Calculated properties

orthorhombic AlRu6Ti5 [#71] was studied in DFT-r2SCAN, where its shear modulus G equals 117 GPa and its Young's modulus equals 301 GPa.
hexagonal Nb3Tl2Se6 [#189] was studied in DFT-r2SCAN, where its shear modulus G equals 30 GPa and its Young's modulus equals 77 GPa.
Within DFT-r2SCAN, Y2Tc3Al [R-3m] is found to have a shear modulus G of 50 GPa and a Young's modulus of 135 GPa.
Within DFT-r2SCAN, MnCl2 [P-3m1] is found to have a shear modulus G of 9 GPa and a Young's modulus of 22 GPa.